compound  system  method  In–N_LG distance (LG: leaving group) [Å]  imaginary frequency magnitude [cm^-1]
third activated complex of the reaction in which H3PO4 splits the indium–nitrogen bond of InCl2(H2O)-NHIn(OH)2(H2O) (a cluster mimicking InN) in aqueous solution  3 further explicit waters, etchant at 1 mol/L, a path on which the metal first binds the new group; at this point: In-N breaks, In-O breaks and H transfer  B3LYP-D4/C-PCM  2.888  132